Formula  Symmetry  System  Functional  Remark  Result
Ni₆Rh₃Sc₂Y  C2/m  -  GAM  -  formation energy from the elements -0.3 eV/atom
ordered Zn₀.₅Cd₀.₅AlI₄  P1  -  optB88-vdW  doubtful  orientationally averaged effective hole mass (harmonic average) 3.267 m0
MoHfWO₆  P312  -  HISS  -  magnetic moment 0.2 μB per atom
ordered Mg₀.₂Cd₀.₈O  I4/m  -  SevenNet-0 (machine-learned potential)  -  C44 55.23 GPa; Poisson's ratio from the Hill-averaged bulk and shear moduli 0.346; vL (polycrystal) 5.285 km s⁻¹; polycrystalline shear wave velocity 2.567 km s⁻¹; θD from the mean sound velocity 365.7 K
ordered LuTe₀.₅S₀.₅  R3m  -  PET-MAD-S 1.6 (machine-learned potential)  -  formation energy from the elements -1.7 eV/atom
Al₃In₂RhY₃  P6̄2m  -  r2SCAN  -  ab-plane electron-phonon resistivity at 300 K 25.32 μΩ-cm; c-axis electron-phonon resistivity at 300 K 26.08 μΩ-cm; EPC constant λ 0.194; electron mean free path at 300 K 11.50 nm
IrCrTe  Cmcm  [010], [001] shear strain component = +1.2%  rVV10  -  density of states within about 0.2 eV of the Fermi energy 0.432 states/eV per atom; E_strained − E_unstrained 0.268 meV atom⁻¹; shear stress 0.344 GPa
PtPdF₆  R3̄  +0.5% [0001] uniaxial strain  OFR2  -  density of states within about 0.2 eV of the Fermi energy 1.070 states/eV per atom